First-principles data

compound, symmetry, system, method, remark, result
Mn2FeNi9, P-3m1, -, MACE-MPA-0 (machine-learned potential), without LO-TO splitting, top zone-centre optical mode 276 cm^-1
Sn2GeSi, C2/m, -, MACE-MPA-0 (machine-learned potential), -, isotropic shear modulus μ (Hill approximation) 21.28 GPa; E_VRH 56.40 GPa; Poisson's ratio (Voigt–Reuss–Hill average) 0.325; estimated Vickers hardness (empirical correlation) 3.213 GPa; longitudinal wave speed c_L in a polycrystal 4.030 km/s; v_t (polycrystal) 2.051 km/s
NiCu2Ag, "P2/m, monoclinic", -, EAM (force field), -, incompressibility 114 GPa
ordered K1.5Na0.5O, "P-4m2, tetragonal", -, PBEsol, -, electron band mass 0.38 m0
Au7Pt, "Fm-3m, cubic", -, PET-OMAD-S (machine-learned potential), -, longitudinal wave speed c_L in a polycrystal 3.261 km/s; v_t (polycrystal) 1.114 km/s; θ_D^el 147.7 K
CsAgCdO2, C2/m, -, PBEsol, doubtful, static k value 10.6
VS, Pnma, -, PET-OMAD-S (machine-learned potential), without LO-TO splitting, top zone-centre optical mode 402 cm^-1
ScAgCuIn, "F-43m, cubic", -, OFR2, -, formation enthalpy -0.31 eV/atom
lithium azide (LiN3), "C2/m, monoclinic", -, PBEsol, -, maximum zone-centre phonon frequency ω_max of the modelled cell 2196 cm^-1
Cs2AgYCl6, "Fm-3m, cubic", -, mTASK, -, calculated minimum direct band gap 5.704 eV
Pt3Zn, I4/mmm, -, HISS+SOC, -, density of states within about 0.2 eV of the Fermi energy 0.625 states/eV per atom; mean magnitude of the group velocity on the Fermi surface 3.119 10⁵ m/s
Na4In2PSb, Amm2, -, r²SCAN+SOC, -, density of states within about 0.2 eV of the Fermi energy 0.492 states/eV per atom
ordered MgS0.8Se0.2, "I4/mmm, tetragonal", -, PBEsol, -, frequency of the lowest Γ-point optical mode (negative values denote imaginary frequencies) 76.37 cm^-1; mean κ_lat (T = 300 K) 8.290 W m-1 K-1; κ_L perpendicular to c at room temperature 9.732 W m-1 K-1; mean κ_lat of the monoisotopic crystal at room temperature 8.491 W m-1 K-1
ordered CuIn0.5Al0.5Te2, "I-4, tetragonal", -, PET-MAD-S 1.6+D3(BJ) (machine-learned potential), -, elastic tensor component C44 29.99 GPa; Poisson's ratio (Voigt–Reuss–Hill average) 0.327; longitudinal wave speed c_L in a polycrystal 3.724 km/s; v_t (polycrystal) 1.887 km/s; θ_D^el 206.7 K
Li3RhO4, "Cmmm, orthorhombic", -, OFR2, not the ground state, formation enthalpy -1.54 eV/atom
PbMgCd2TeSSe2, "P1, triclinic", -, PBEsol, -, average ε_∞ 7.802; orientationally averaged refractive index in the long-wavelength limit 2.793
CaCo2Si2, "I4/mmm, tetragonal", uniaxial [110] strain of +1%, r2SCAN, -, average volume per atom 14.8 Å3/atom
In4N2PSb, "P3m1, trigonal", -, HSEsol, -, calculated bandgap energy 0.00 eV
Mg2BeZn3Te6, P3m1, -, PET-OMat-S (machine-learned potential), -, frequency of the lowest Γ-point optical mode (negative values denote imaginary frequencies) 23.28 cm^-1; mean κ_lat (T = 300 K) 7.168 W m-1 K-1; κ_L perpendicular to c at room temperature 7.583 W m-1 K-1; κ_L along the c axis at room temperature 6.339 W m-1 K-1; mean κ_lat of the monoisotopic crystal at room temperature 7.386 W m-1 K-1
Nb8Ga, "Fmmm, orthorhombic", -, r²SCAN+D3(BJ), -, average volume per atom 17.4 Å3/atom
ordered Cd0.2Zn0.8S0.4Te0.6, "R3m, rhombohedral", "(10-10) biaxial strain, ε_∥ = +1.6%, ε_⊥ = 0", r2SCAN, -, frequency of the lowest Γ-point optical mode (negative values denote imaginary frequencies) 29.52 cm^-1
ordered In1.5Ga0.5STe2, "P1, triclinic", -, TASK, -, electron band mass 0.29 m0
CuAgHgI4, "I-4, tetragonal", -, r²SCAN+D3(BJ), doubtful, average ε_∞ 5.826; orientationally averaged refractive index in the long-wavelength limit 2.414
NaPt2S3, "R-3m, rhombohedral", -, PBEsol, -, calculated bandgap energy 1.01 eV
TiIr, Pnma, -, r2SCAN, -, electron-phonon interaction constant lambda 0.874; conduction-electron mean free path at room temperature 2.480 nm
dilithium oxide (Li2O), "Fm-3m, cubic", -, r2SCAN, -, frequency of the lowest Γ-point optical mode (negative values denote imaginary frequencies) 459.3 cm^-1
Cd2HfO4, "C2/m, monoclinic", -, PBEsol, doubtful: two programs disagree under PBEsol; without LO-TO splitting, top zone-centre optical mode 665 cm^-1
CsZnTlH4, I4mm, -, DSH, -, calculated minimum direct band gap 3.850 eV
AgNaCdSiS4, I-4, -, MACE-MPA-0 (machine-learned potential), without LO-TO splitting, top zone-centre optical mode 467 cm^-1
Ru2Cu2Zn3Cd, Fmmm, -, SevenNet-0 (machine-learned potential), without LO-TO splitting, top zone-centre optical mode 235 cm^-1
TiNi2, "Cmcm, orthorhombic", -, PBEsol, "doubtful: the average over energy may be far from the value at the Fermi level itself, and can even change the other way", density of states within about 0.2 eV of the Fermi energy 0.893 states/eV per atom
Al3B2As5, R3m, on the lattice of Ga3B2As5, SevenNet-l3i5 (machine-learned potential), without LO-TO splitting, top zone-centre optical mode 638 cm^-1